Relaxed structures from a DFT study of F on S's site in Ge4SeS3 (P-1)

They can include metastable forms and reference structures, such as a clean host or a free molecule. Learned potentials proposed many of the starting structures, and made any amorphous part.

A periodic cell (FGe32S23Se8, charge +1), relaxed in r2SCAN+rVV10 with forces of up to 0.13 eV/Å left:
64
Lattice="2.3529 -11.3034 -0.0003 -11.5463 -0.0593 -0.0006 -3.515 2.8268 -10.6645" pbc="T T T"
Ge -12.545 -7.458 -9.444
Ge -6.898 -7.4 -9.422
Ge -10.287 -4.647 -9.367
Ge -8.036 -1.793 -9.437
Ge -2.234 -1.783 -9.441
Ge -11.438 0.994 -9.387
Ge -5.695 0.958 -9.412
Ge -4.553 -4.594 -9.343
S -3.435 -7.855 -9.187
S -9.241 -7.874 -9.096
S -12.676 -5.059 -9.07
S -6.939 -4.991 -9.071
S -10.401 -2.23 -9.09
S -4.625 -2.2 -9.1
S -13.832 0.581 -9.104
S -8.079 0.632 -9.085
S -5.165 0.661 -7.053
Se -6.383 -7.792 -6.951
S -9.781 -5.051 -7.003
S -4.012 -4.993 -7.01
S -10.924 0.602 -7.019
Se -0.617 -7.81 -6.936
Se -7.533 -2.141 -6.935
Se -1.747 -2.143 -6.939
Ge -9.645 -7.453 -6.71
Ge -3.911 -7.367 -6.733
Ge -7.41 -4.667 -6.685
Ge -1.614 -4.659 -6.702
Ge -10.777 -1.805 -6.718
Ge -5.029 -1.742 -6.722
Ge -8.555 0.977 -6.718
Ge -2.782 0.977 -6.745
Ge -4.179 -9.401 -3.977
Ge -7.757 -6.767 -3.961
Ge -2.04 -6.723 -3.962
Ge -11.086 -3.948 -3.988
Ge -5.334 -3.802 -3.987
Ge -8.799 -1.111 -3.987
Ge -9.915 -9.619 -3.929
Ge -3.004 -1.068 -3.948
Se -5.236 -6.338 -3.768
Se -6.254 -0.622 -3.758
S -7.543 -9.175 -3.675
F -2.258 -8.761 -3.687
Se -11.042 -6.521 -3.744
S -8.701 -3.535 -3.685
S -2.937 -3.489 -3.693
Se -12.033 -0.825 -3.739
S -4.583 -9.136 -1.632
S -2.353 -6.353 -1.618
S -8.124 -6.344 -1.602
S 0.011 -3.552 -1.611
S -5.798 -3.491 -1.621
S -9.177 -0.714 -1.607
S 1.238 -9.185 -1.528
S -3.405 -0.749 -1.541
Ge -6.985 -9.6 -1.313
Ge -4.734 -6.719 -1.272
Ge -8.197 -3.911 -1.333
Ge -2.391 -3.904 -1.326
Ge -5.812 -1.071 -1.262
Ge 1.057 -6.762 -1.248
Ge -11.544 -1.189 -1.247
Ge -0.942 -9.794 -0.64

A periodic cell (FGe32S23Se8, charge -1), relaxed in r2SCAN+rVV10:
64
Lattice="2.3529 -11.3034 -0.0003 -11.5463 -0.0593 -0.0006 -3.515 2.8268 -10.6645" pbc="T T T"
Ge -6.855 -7.407 -9.444
Ge -1.064 -7.423 -9.396
Ge -4.546 -4.611 -9.382
Ge -8.019 -1.778 -9.407
Ge -2.233 -1.794 -9.441
Ge -11.415 1.006 -9.363
Ge -5.669 1.029 -9.375
Ge -10.311 -4.651 -9.321
S -9.211 -7.868 -9.077
S -3.444 -7.847 -9.097
S -10.397 -2.219 -9.063
S -4.62 -2.201 -9.095
S -13.811 0.573 -9.094
S -8.048 0.63 -9.051
S -12.693 -5.076 -9.019
S -6.947 -4.986 -9.041
S -9.789 -5.048 -6.966
S -4.014 -5.005 -7.018
S -10.914 0.62 -6.996
S -5.121 0.624 -7.019
Se -6.346 -7.794 -6.95
Se -0.576 -7.824 -6.896
Se -7.521 -2.137 -6.912
Se -1.753 -2.132 -6.935
Ge -9.623 -7.457 -6.681
Ge -3.851 -7.403 -6.744
Ge -7.409 -4.666 -6.667
Ge -10.788 -1.784 -6.689
Ge -5.002 -1.768 -6.705
Ge -2.731 0.952 -6.726
Ge -1.646 -4.665 -6.633
Ge -8.513 0.999 -6.645
Ge -9.896 -9.551 -3.978
Ge -4.024 -9.117 -3.976
Ge -11.134 -3.977 -3.965
Ge -5.318 -3.809 -3.979
Ge -8.771 -1.05 -3.965
Ge -3.098 -1.087 -3.963
Ge -7.772 -6.788 -3.947
Ge -2.268 -6.839 -3.911
Se -12.099 -0.791 -3.766
S -7.502 -9.173 -3.675
Se -11.109 -6.517 -3.739
Se -5.244 -6.349 -3.718
S -8.736 -3.507 -3.684
S -2.941 -3.534 -3.691
Se -6.27 -0.551 -3.741
F -0.943 -9.812 -3.613
Ge -1.207 -9.563 -1.751
S 1.226 -9.171 -1.6
S -4.632 -9.093 -1.646
S -8.133 -6.336 -1.592
S -2.417 -6.293 -1.582
S -5.813 -3.497 -1.62
S -0.045 -3.529 -1.605
S -9.219 -0.689 -1.6
S -3.44 -0.72 -1.58
Ge -8.214 -3.904 -1.353
Ge -7.015 -9.566 -1.336
Ge 1.039 -6.771 -1.29
Ge -2.468 -3.871 -1.339
Ge -11.602 -1.155 -1.286
Ge -5.828 -1.06 -1.293
Ge -4.757 -6.718 -1.19

A periodic cell (FGe32S23Se8, atomic moments summing to 0.5 μB), relaxed in r2SCAN+rVV10 with forces of up to 0.16 eV/Å left:
64
Lattice="2.3529 -11.3034 -0.0003 -11.5463 -0.0593 -0.0006 -3.515 2.8268 -10.6645" pbc="T T T"
Ge -6.864 -7.392 -9.438
Ge -1.064 -7.428 -9.385
Ge -4.556 -4.604 -9.378
Ge -8.038 -1.773 -9.408
Ge -2.241 -1.793 -9.433
Ge -11.426 1.004 -9.37
Ge -5.69 1.044 -9.382
Ge -10.307 -4.655 -9.325
S -9.224 -7.87 -9.091
S -3.45 -7.837 -9.107
S -6.959 -4.973 -9.051
S -10.41 -2.224 -9.071
S -4.627 -2.193 -9.103
S -13.819 0.573 -9.094
S -8.079 0.647 -9.066
S -12.691 -5.077 -9.02
Se -6.364 -7.771 -6.952
S -9.793 -5.053 -6.975
S -4.031 -4.998 -7.022
S -10.917 0.608 -7.005
S -5.139 0.638 -7.037
Se -0.576 -7.83 -6.894
Se -7.531 -2.119 -6.92
Se -1.746 -2.145 -6.931
Ge -3.86 -7.397 -6.75
Ge -9.614 -7.465 -6.705
Ge -7.42 -4.651 -6.678
Ge -1.663 -4.665 -6.658
Ge -10.779 -1.801 -6.703
Ge -5.012 -1.756 -6.728
Ge -8.544 1.009 -6.692
Ge -2.759 0.953 -6.731
Ge -9.863 -9.568 -3.991
Ge -7.74 -6.78 -3.979
Ge -11.157 -3.935 -3.969
Ge -5.321 -3.82 -4
Ge -3.058 -1.115 -3.984
Ge -8.831 -1.044 -3.972
Ge -4.017 -9.242 -3.89
Ge -2.153 -6.833 -3.871
Se -12.079 -0.804 -3.762
Se -6.304 -0.536 -3.755
S -7.463 -9.172 -3.688
Se -11.135 -6.495 -3.734
Se -5.249 -6.34 -3.711
S -2.927 -3.567 -3.702
S -8.762 -3.488 -3.705
F -0.986 -9.754 -3.523
Ge -1.104 -9.642 -1.633
S 1.299 -9.191 -1.597
S -4.608 -9.098 -1.599
S -8.154 -6.32 -1.625
S -2.398 -6.312 -1.562
S -5.837 -3.458 -1.648
S -0.04 -3.524 -1.601
S -3.404 -0.779 -1.588
S -9.22 -0.685 -1.596
Ge -8.239 -3.885 -1.374
Ge -7.019 -9.567 -1.335
Ge 1.048 -6.777 -1.265
Ge -2.452 -3.87 -1.336
Ge -11.598 -1.152 -1.261
Ge -5.82 -1.048 -1.281
Ge -4.752 -6.703 -1.183

A periodic cell (FGe32S23Se8, charge +1), relaxed in r2SCAN+rVV10:
64
Lattice="2.3529 -11.3034 -0.0003 -11.5463 -0.0593 -0.0006 -3.515 2.8268 -10.6645" pbc="T T T"
Ge -12.54 -7.437 -9.453
Ge -8.087 -1.789 -9.454
Ge -6.816 -7.447 -9.444
Ge -10.316 -4.73 -9.423
Ge -4.513 -4.555 -9.365
Ge -2.323 -1.755 -9.435
Ge -11.465 0.971 -9.387
Ge -5.714 1.075 -9.4
S -9.193 -7.907 -9.11
S -3.393 -7.777 -9.118
F -12.232 -5.345 -9.139
S -6.897 -5.016 -9.1
S -10.473 -2.294 -9.113
S -4.7 -2.137 -9.114
S -13.88 0.628 -9.099
S -8.11 0.645 -9.108
S -9.8 -5.068 -7.078
Se -6.315 -7.81 -6.957
Se -0.578 -7.664 -6.975
S -4.024 -4.986 -6.979
Se -7.588 -2.147 -6.964
S -10.945 0.575 -7.035
S -5.206 0.691 -7.039
Se -1.817 -2.062 -6.925
Ge -9.598 -7.455 -6.747
Ge -3.801 -7.393 -6.74
Ge -7.424 -4.671 -6.733
Ge -10.828 -1.835 -6.742
Ge -5.079 -1.717 -6.74
Ge -8.566 0.96 -6.735
Ge -2.836 1.072 -6.721
Ge -1.938 -4.403 -5.951
Ge -9.883 -9.548 -3.984
Ge -4.13 -9.505 -4.004
Ge -7.682 -6.808 -3.972
Ge -11.066 -3.906 -3.957
Ge -5.42 -3.869 -4.003
Ge -8.858 -1.143 -3.998
Ge -3.091 -1.009 -4
Ge -1.904 -6.756 -3.926
Se -10.952 -6.425 -3.754
S -2.982 -3.473 -3.761
Se -6.347 -0.727 -3.761
S -7.509 -9.206 -3.692
S -1.747 -9.133 -3.674
Se -5.182 -6.376 -3.74
S -8.709 -3.556 -3.683
Se -12.123 -0.763 -3.736
S -4.595 -9.178 -1.629
S 1.194 -9.151 -1.6
S -8.076 -6.386 -1.588
S -2.302 -6.312 -1.57
S -5.791 -3.528 -1.626
S -0.007 -3.51 -1.588
S -9.238 -0.721 -1.623
S -3.477 -0.665 -1.625
Ge -6.984 -9.598 -1.342
Ge -1.196 -9.55 -1.306
Ge -10.437 -6.807 -1.262
Ge -8.18 -3.956 -1.31
Ge -2.369 -3.916 -1.298
Ge -5.86 -1.097 -1.265
Ge -4.692 -6.771 -1.249
Ge -11.6 -1.133 -1.249

A periodic cell (FGe32S23Se8, charge -1), relaxed in r2SCAN+rVV10 with forces of up to 0.23 eV/Å left:
64
Lattice="2.3529 -11.3034 -0.0003 -11.5463 -0.0593 -0.0006 -3.515 2.8268 -10.6645" pbc="T T T"
Ge -1.182 -7.424 -9.703
F -1.665 -5.621 -9.648
Ge -6.769 -7.419 -9.417
Ge -4.399 -4.6 -9.425
Ge -8.091 -1.852 -9.36
Ge -5.694 0.932 -9.358
Ge -11.436 1.076 -9.365
Ge -2.196 -1.754 -9.317
S -3.472 -7.977 -9.159
S -9.148 -7.81 -9.11
S -6.813 -5.007 -9.073
S -4.581 -2.176 -9.05
S -13.849 0.636 -9.106
S -8.09 0.588 -9.061
S -10.44 -2.202 -8.956
Ge -10.902 -4.611 -8.809
S -3.616 -5.027 -7.161
Se -0.559 -7.592 -7.128
S -5.143 0.647 -6.992
S -10.929 0.74 -6.991
Se -6.235 -7.761 -6.935
Se -7.476 -2.157 -6.891
Ge -3.645 -7.387 -6.799
S -9.534 -5.036 -6.832
Se -1.748 -1.995 -6.824
Ge -2.788 1.164 -6.757
Ge -9.557 -7.433 -6.73
Ge -7.17 -4.678 -6.707
Ge -1.186 -4.484 -6.732
Ge -4.967 -1.763 -6.685
Ge -8.537 1.025 -6.701
Ge -10.794 -1.64 -6.642
Ge -9.905 -9.574 -4.073
Ge -11.088 -3.916 -4.09
Ge -4.2 -9.509 -3.989
Ge -1.991 -6.677 -4.011
Ge -3.118 -1.1 -3.972
Ge -7.715 -6.796 -3.936
Ge -5.364 -3.849 -3.925
Ge -8.877 -1.168 -3.933
Se -11.019 -6.417 -3.786
S -7.548 -9.196 -3.662
S -1.829 -9.114 -3.742
Se -5.216 -6.374 -3.711
Se -12.148 -0.782 -3.716
Se -6.385 -0.727 -3.71
S -8.672 -3.565 -3.646
S -2.984 -3.488 -3.64
S 1.077 -9.148 -1.747
S -0.053 -3.543 -1.664
S -4.634 -9.178 -1.615
S -8.119 -6.389 -1.574
S -2.367 -6.314 -1.604
S -9.27 -0.725 -1.559
S -3.514 -0.642 -1.614
S -5.823 -3.521 -1.549
Ge -1.292 -9.516 -1.401
Ge -7.032 -9.584 -1.271
Ge 1.04 -6.746 -1.297
Ge -8.227 -3.954 -1.294
Ge -2.426 -3.907 -1.295
Ge -4.739 -6.766 -1.201
Ge -11.634 -1.208 -1.234
Ge -5.868 -1.098 -1.216

A periodic cell (FGe32S23Se8, atomic moments summing to 0.5 μB), relaxed in r2SCAN+rVV10 with forces of up to 0.12 eV/Å left:
64
Lattice="2.3529 -11.3034 -0.0003 -11.5463 -0.0593 -0.0006 -3.515 2.8268 -10.6645" pbc="T T T"
Ge -1.205 -7.424 -9.687
F -1.682 -5.631 -9.57
Ge -4.451 -4.592 -9.455
Ge -6.8 -7.425 -9.419
Ge -8.043 -1.843 -9.38
Ge -2.243 -1.716 -9.394
Ge -5.715 0.957 -9.39
Ge -11.451 1.063 -9.384
S -3.496 -7.957 -9.155
S -9.175 -7.822 -9.097
S -6.839 -5.004 -9.077
S -4.605 -2.174 -9.09
S -8.099 0.588 -9.079
S -13.859 0.65 -9.114
S -10.407 -2.213 -8.985
Ge -10.807 -4.59 -8.844
Se -0.574 -7.629 -7.094
S -3.698 -5.015 -7.136
S -10.926 0.703 -7.012
S -5.156 0.652 -7.024
Se -6.263 -7.772 -6.937
S -9.554 -5.035 -6.851
Se -7.479 -2.156 -6.901
Se -1.764 -2.013 -6.874
Ge -3.686 -7.408 -6.79
Ge -1.353 -4.478 -6.833
Ge -9.58 -7.442 -6.721
Ge -7.19 -4.67 -6.707
Ge -4.977 -1.746 -6.713
Ge -8.532 1.008 -6.715
Ge -2.802 1.141 -6.75
Ge -10.79 -1.659 -6.646
Ge -9.898 -9.561 -4.034
Ge -4.168 -9.51 -3.992
Ge -1.944 -6.723 -3.983
Ge -11.089 -3.929 -3.995
Ge -3.107 -1.087 -3.965
Ge -7.694 -6.792 -3.928
Ge -5.338 -3.856 -3.944
Ge -8.875 -1.128 -3.931
S -1.79 -9.125 -3.715
Se -10.981 -6.434 -3.735
Se -5.188 -6.377 -3.711
Se -12.133 -0.775 -3.728
Se -6.365 -0.731 -3.728
S -7.535 -9.19 -3.65
S -8.726 -3.534 -3.631
S -2.97 -3.481 -3.65
S 1.127 -9.168 -1.677
S -4.609 -9.192 -1.614
S -8.083 -6.38 -1.551
S -2.346 -6.31 -1.602
S -5.817 -3.527 -1.569
S -0.041 -3.531 -1.624
S -9.266 -0.694 -1.558
S -3.5 -0.644 -1.609
Ge -1.257 -9.523 -1.359
Ge -7.009 -9.569 -1.28
Ge -8.204 -3.946 -1.277
Ge -2.434 -3.894 -1.3
Ge -10.45 -6.829 -1.244
Ge -4.709 -6.783 -1.217
Ge -11.631 -1.178 -1.243
Ge -5.863 -1.095 -1.234

A periodic cell (FGe32S23Se8, charge +1), relaxed in r2SCAN+rVV10 with forces of up to 0.10 eV/Å left:
64
Lattice="2.3529 -11.3034 -0.0003 -11.5463 -0.0593 -0.0006 -3.515 2.8268 -10.6645" pbc="T T T"
Ge -1.141 -7.372 -9.541
Ge -6.858 -7.403 -9.437
Ge -8.043 -1.767 -9.384
Ge -2.284 -1.759 -9.425
Ge -5.722 1.036 -9.373
Ge -10.27 -4.641 -9.348
Ge -4.538 -4.594 -9.342
Ge -11.455 0.991 -9.34
S -9.219 -7.88 -9.063
S -3.479 -7.822 -9.133
S -12.69 -5.043 -9.106
S -6.921 -4.978 -9.075
S -10.414 -2.228 -9.056
S -4.661 -2.189 -9.084
S -13.857 0.592 -9.048
S -8.108 0.656 -9.046
S -9.764 -5.056 -6.992
S -3.997 -5.009 -7.008
S -10.944 0.596 -6.981
S -5.182 0.649 -7.023
Se -6.356 -7.782 -6.929
Se -0.536 -7.818 -6.927
Se -7.557 -2.131 -6.896
Se -1.767 -2.147 -6.922
Ge -3.859 -7.414 -6.77
Ge -9.54 -7.447 -6.693
Ge -7.398 -4.653 -6.691
Ge -1.627 -4.647 -6.741
Ge -10.793 -1.812 -6.686
Ge -5.049 -1.752 -6.712
Ge -2.804 0.94 -6.687
Ge -8.568 0.985 -6.672
Ge -1.627 -7.003 -4.624
Ge -7.629 -6.79 -3.965
Ge -5.36 -3.848 -3.957
Ge -3.091 -1.109 -3.952
Ge -9.829 -9.572 -3.941
Ge -4.081 -9.496 -3.949
Ge -11.148 -3.919 -3.932
Ge -8.887 -1.115 -3.925
S -7.455 -9.193 -3.651
S -1.667 -9.249 -3.719
Se -10.927 -6.435 -3.679
Se -5.12 -6.357 -3.696
S -2.974 -3.537 -3.657
Se -12.117 -0.8 -3.73
Se -6.365 -0.719 -3.712
S -8.774 -3.524 -3.628
S -4.537 -9.096 -1.579
S -8.063 -6.356 -1.584
S -5.834 -3.496 -1.582
S -0.124 -3.534 -1.568
S -9.238 -0.706 -1.556
S -3.455 -0.684 -1.562
S 1.256 -9.209 -1.548
F -2.825 -5.903 -1.526
Ge -6.938 -9.576 -1.294
Ge -1.163 -9.549 -1.317
Ge -8.222 -3.931 -1.287
Ge -2.556 -3.831 -1.304
Ge -10.41 -6.849 -1.169
Ge -4.708 -6.647 -1.212
Ge -11.628 -1.156 -1.24
Ge -5.859 -1.078 -1.227

A periodic cell (FGe32S23Se8, charge -1), relaxed in r2SCAN+rVV10 with forces of up to 0.10 eV/Å left:
64
Lattice="2.3529 -11.3034 -0.0003 -11.5463 -0.0593 -0.0006 -3.515 2.8268 -10.6645" pbc="T T T"
Ge -1.097 -7.374 -9.461
Ge -10.249 -4.589 -9.464
Ge -2.306 -1.735 -9.461
Ge -6.819 -7.44 -9.377
Ge -11.486 0.99 -9.359
Ge -4.472 -4.629 -9.35
Ge -8.12 -1.697 -9.311
Ge -5.732 1.054 -9.347
S -9.202 -7.877 -9.085
S -3.48 -7.811 -9.068
S -12.665 -5.016 -9.105
S -6.869 -5.024 -9.11
S -4.67 -2.197 -9.116
S -13.904 0.618 -9.068
S -10.443 -2.174 -9.031
S -8.144 0.694 -9.002
S -9.743 -5.034 -7.067
Se -0.585 -7.74 -6.967
S -3.963 -5.001 -6.993
S -10.995 0.633 -6.969
S -5.182 0.637 -6.958
Se -6.335 -7.784 -6.878
Se -7.541 -2.17 -6.916
Se -1.803 -2.111 -6.947
Ge -9.626 -7.418 -6.715
Ge -3.815 -7.408 -6.68
Ge -7.375 -4.709 -6.745
Ge -1.579 -4.629 -6.721
Ge -5.012 -1.769 -6.74
Ge -2.811 1.031 -6.687
Ge -10.87 -1.768 -6.648
Ge -8.618 0.989 -6.633
Ge -4.142 -9.573 -3.985
Ge -11.098 -3.971 -3.956
Ge -5.346 -3.967 -4.027
Ge -3.258 -0.947 -3.958
Ge -9.865 -9.555 -3.923
Ge -7.516 -6.821 -3.89
Ge -8.951 -1.202 -3.926
S -1.749 -9.13 -3.769
Ge -1.862 -6.7 -3.776
Se -10.838 -6.468 -3.795
Se -6.418 -0.867 -3.807
S -3.047 -3.338 -3.687
Se -12.248 -0.785 -3.719
S -7.47 -9.236 -3.621
Se -4.986 -6.463 -3.62
S -8.743 -3.583 -3.632
F -1.823 -6.756 -1.905
S -4.476 -9.487 -1.6
S 1.154 -9.149 -1.588
S -5.777 -3.682 -1.621
S -0.157 -3.63 -1.615
S -9.348 -0.802 -1.568
S -3.676 -0.46 -1.597
S -8.034 -6.414 -1.542
Ge -1.305 -9.367 -1.396
Ge -6.869 -9.694 -1.275
Ge -10.418 -6.791 -1.282
Ge -8.155 -4.019 -1.278
Ge -2.675 -3.562 -1.34
Ge -0.211 -1.243 -1.254
Ge -6.078 -0.637 -1.294
Ge -4.348 -5.66 -1.096

A periodic cell (FGe32S23Se8, atomic moments summing to 0.6 μB), relaxed in r2SCAN+rVV10 with forces of up to 0.12 eV/Å left:
64
Lattice="2.3529 -11.3034 -0.0003 -11.5463 -0.0593 -0.0006 -3.515 2.8268 -10.6645" pbc="T T T"
Ge -1.084 -7.396 -9.452
Ge -2.303 -1.735 -9.458
Ge -6.839 -7.432 -9.372
Ge -10.266 -4.598 -9.409
Ge -11.483 1.001 -9.356
Ge -5.772 1.053 -9.368
Ge -4.492 -4.645 -9.335
Ge -8.129 -1.695 -9.287
S -9.214 -7.866 -9.079
S -3.468 -7.84 -9.072
S -12.661 -5.03 -9.102
S -6.887 -5.021 -9.094
S -4.672 -2.221 -9.119
S -13.901 0.619 -9.078
S -10.447 -2.168 -9.018
S -8.163 0.68 -8.992
Se -0.588 -7.751 -6.956
S -9.769 -5.031 -7.039
S -3.959 -5.021 -6.975
Se -1.812 -2.114 -6.955
S -11.008 0.645 -6.964
S -5.191 0.621 -7.026
Se -6.335 -7.781 -6.877
Se -7.545 -2.176 -6.905
Ge -5.015 -1.78 -6.757
Ge -9.628 -7.424 -6.708
Ge -3.812 -7.431 -6.68
Ge -7.395 -4.713 -6.732
Ge -1.576 -4.632 -6.725
Ge -2.817 1.021 -6.712
Ge -10.884 -1.75 -6.639
Ge -8.631 0.999 -6.612
Ge -4.119 -9.594 -3.987
Ge -5.331 -3.985 -4.046
Ge -11.131 -3.949 -3.961
Ge -9.854 -9.531 -3.945
Ge -7.541 -6.822 -3.897
Ge -8.941 -1.19 -3.929
Ge -3.234 -0.949 -3.942
S -1.716 -9.182 -3.76
Ge -1.852 -6.754 -3.836
Se -10.856 -6.447 -3.78
Se -6.401 -0.883 -3.799
S -3.011 -3.366 -3.708
Se -12.231 -0.754 -3.723
S -7.461 -9.23 -3.629
Se -5.009 -6.482 -3.596
S -8.783 -3.573 -3.618
F -1.874 -6.73 -1.957
S -4.455 -9.488 -1.602
S 1.169 -9.142 -1.593
S -5.783 -3.693 -1.643
S -0.182 -3.538 -1.587
S -9.324 -0.777 -1.566
S -3.641 -0.511 -1.568
S -8.06 -6.416 -1.549
Ge -1.268 -9.393 -1.379
Ge -2.598 -3.571 -1.385
Ge -6.851 -9.664 -1.276
Ge -10.44 -6.795 -1.272
Ge -8.157 -4.033 -1.27
Ge -6.071 -0.63 -1.28
Ge -0.155 -1.108 -1.243
Ge -4.341 -5.625 -1.137

A periodic cell (FGe32S23Se8, charge +1), relaxed in r2SCAN+rVV10:
64
Lattice="2.3529 -11.3034 -0.0003 -11.5463 -0.0593 -0.0006 -3.515 2.8268 -10.6645" pbc="T T T"
Ge -6.83 -7.465 -9.435
Ge -1.031 -7.502 -9.428
Ge -10.363 -4.754 -9.403
Ge -4.515 -4.59 -9.36
Ge -8.108 -1.826 -9.436
Ge -2.341 -1.762 -9.433
Ge -11.483 0.964 -9.368
Ge -5.732 1.002 -9.376
S -9.205 -7.921 -9.09
S -3.399 -7.85 -9.095
F -12.202 -5.263 -9.111
S -6.894 -5.039 -9.085
S -10.483 -2.3 -9.092
S -4.707 -2.172 -9.097
S -13.907 0.632 -9.078
S -8.125 0.612 -9.092
S -9.791 -5.091 -7.051
Se -0.591 -7.682 -6.951
S -4.013 -5.03 -6.976
S -10.963 0.56 -7.016
S -5.22 0.647 -7.013
Se -6.323 -7.839 -6.95
Se -7.596 -2.178 -6.945
Se -1.831 -2.079 -6.924
Ge -9.601 -7.472 -6.724
Ge -3.81 -7.435 -6.708
Ge -7.421 -4.701 -6.713
Ge -10.841 -1.851 -6.731
Ge -5.088 -1.76 -6.72
Ge -8.584 0.933 -6.719
Ge -2.852 1.046 -6.691
Ge -1.94 -4.424 -5.953
Ge -9.897 -9.559 -3.96
Ge -4.149 -9.524 -3.977
Ge -7.693 -6.824 -3.96
Ge -5.427 -3.893 -3.989
Ge -8.871 -1.165 -3.979
Ge -3.103 -1.03 -3.986
Ge -1.913 -6.77 -3.907
Ge -11.072 -3.918 -3.942
S -2.987 -3.495 -3.756
S -7.523 -9.221 -3.677
S -1.764 -9.148 -3.656
Se -10.96 -6.434 -3.724
Se -5.194 -6.399 -3.73
S -8.715 -3.576 -3.663
Se -12.138 -0.777 -3.717
Se -6.363 -0.747 -3.741
S -4.608 -9.196 -1.606
S 1.181 -9.169 -1.575
S -8.08 -6.403 -1.574
S -2.309 -6.329 -1.557
S -5.795 -3.549 -1.61
S -0.02 -3.521 -1.569
S -9.252 -0.739 -1.603
S -3.486 -0.687 -1.613
Ge -6.997 -9.609 -1.322
Ge -1.212 -9.572 -1.29
Ge -8.183 -3.975 -1.289
Ge -2.384 -3.931 -1.298
Ge -10.438 -6.825 -1.239
Ge -4.705 -6.784 -1.232
Ge -11.611 -1.146 -1.239
Ge -5.866 -1.123 -1.247

A periodic cell (FGe32S23Se8, charge +1), relaxed in r2SCAN+rVV10 with forces of up to 0.13 eV/Å left:
64
Lattice="2.3529 -11.3034 -0.0003 -11.5463 -0.0593 -0.0006 -3.515 2.8268 -10.6645" pbc="T T T"
Ge -2.39 -1.671 -9.483
Ge -0.958 -7.83 -9.428
Ge -6.796 -7.437 -9.45
Ge -10.364 -4.694 -9.372
Ge -4.502 -4.58 -9.4
Ge -8.1 -1.803 -9.428
Ge -11.496 1.034 -9.36
Ge -5.747 0.948 -9.342
S -9.167 -7.868 -9.095
S -3.332 -7.938 -9.114
S -6.868 -5.017 -9.09
S -10.454 -2.236 -9.103
S -4.721 -2.16 -9.107
S -8.139 0.62 -9.08
F -12.148 -5.014 -8.978
S -13.962 0.771 -9.045
Se -6.275 -7.808 -6.964
S -9.727 -5.059 -7.02
S -3.972 -5.033 -7.019
Se -1.835 -2.008 -6.974
S -10.976 0.617 -7.014
S -5.228 0.647 -6.972
Se -0.563 -7.644 -6.931
Se -7.578 -2.158 -6.938
Ge -10.845 -1.794 -6.75
Ge -9.561 -7.44 -6.718
Ge -3.757 -7.439 -6.734
Ge -7.373 -4.677 -6.71
Ge -5.073 -1.758 -6.708
Ge -8.592 0.971 -6.708
Ge -2.868 1.093 -6.611
Ge -1.901 -4.376 -6.043
Ge -9.891 -9.531 -3.974
Ge -4.159 -9.503 -3.972
Ge -7.669 -6.8 -3.985
Ge -11.044 -3.898 -3.966
Ge -5.41 -3.882 -4.016
Ge -8.862 -1.147 -3.995
Ge -3.109 -1.021 -4.009
Ge -1.914 -6.734 -3.923
Se -5.173 -6.387 -3.751
S -2.971 -3.477 -3.783
S -7.513 -9.197 -3.694
S -1.77 -9.116 -3.674
Se -10.952 -6.414 -3.74
S -8.687 -3.557 -3.679
Se -12.139 -0.758 -3.747
Se -6.363 -0.727 -3.746
S -4.618 -9.17 -1.606
S 1.181 -9.14 -1.598
S -8.065 -6.383 -1.601
S -2.295 -6.307 -1.574
S -5.779 -3.524 -1.633
S -0.021 -3.488 -1.593
S -9.263 -0.715 -1.618
S -3.483 -0.672 -1.632
Ge -7.017 -9.579 -1.326
Ge -1.207 -9.557 -1.314
Ge -10.424 -6.794 -1.265
Ge -8.165 -3.955 -1.309
Ge -2.398 -3.902 -1.326
Ge -11.622 -1.123 -1.291
Ge -5.86 -1.106 -1.262
Ge -4.699 -6.755 -1.242

A periodic cell (FGe32S23Se8, atomic moments summing to 0.5 μB), relaxed in r2SCAN+rVV10 with forces of up to 0.13 eV/Å left:
64
Lattice="2.3529 -11.3034 -0.0003 -11.5463 -0.0593 -0.0006 -3.515 2.8268 -10.6645" pbc="T T T"
Ge -12.511 -7.496 -9.472
Ge -6.802 -7.435 -9.46
Ge -10.269 -4.743 -9.428
Ge -4.526 -4.555 -9.395
Ge -8.088 -1.799 -9.445
Ge -2.324 -1.739 -9.435
Ge -11.468 0.993 -9.387
Ge -5.704 1.094 -9.387
F -12.18 -5.415 -9.177
S -9.185 -7.893 -9.115
S -3.374 -7.774 -9.119
S -6.901 -5.008 -9.102
S -10.471 -2.292 -9.117
S -4.712 -2.12 -9.124
S -13.888 0.637 -9.092
S -8.107 0.645 -9.112
S -9.784 -5.079 -7.066
Se -6.31 -7.796 -6.973
Se -0.572 -7.677 -6.97
S -4.023 -4.976 -6.985
S -10.936 0.575 -7.037
S -5.203 0.696 -7.022
Se -7.584 -2.15 -6.944
Se -1.813 -2.07 -6.903
Ge -9.58 -7.462 -6.728
Ge -3.787 -7.365 -6.718
Ge -7.401 -4.685 -6.715
Ge -10.833 -1.84 -6.745
Ge -5.076 -1.718 -6.743
Ge -8.56 0.976 -6.741
Ge -2.831 1.073 -6.698
Ge -1.918 -4.425 -5.918
Ge -9.891 -9.543 -3.978
Ge -4.133 -9.497 -4.009
Ge -7.697 -6.785 -3.99
Ge -11.076 -3.895 -3.965
Ge -5.439 -3.869 -4.011
Ge -8.855 -1.16 -3.998
Ge -3.091 -1.021 -3.993
Ge -1.91 -6.736 -3.938
Se -10.939 -6.424 -3.773
Se -5.185 -6.376 -3.757
Se -6.349 -0.728 -3.76
S -7.517 -9.191 -3.713
S -1.754 -9.119 -3.703
S -8.694 -3.567 -3.678
S -2.99 -3.48 -3.744
Se -12.128 -0.768 -3.731
S -4.6 -9.171 -1.635
S 1.175 -9.128 -1.603
S -8.073 -6.393 -1.59
S -2.306 -6.325 -1.554
S -5.81 -3.533 -1.62
S -0.023 -3.525 -1.586
S -9.243 -0.728 -1.625
S -3.488 -0.66 -1.617
Ge -6.989 -9.597 -1.358
Ge -1.216 -9.535 -1.311
Ge -10.46 -6.77 -1.277
Ge -8.201 -3.972 -1.295
Ge -2.397 -3.932 -1.263
Ge -5.87 -1.11 -1.26
Ge -4.709 -6.752 -1.249
Ge -11.613 -1.151 -1.244
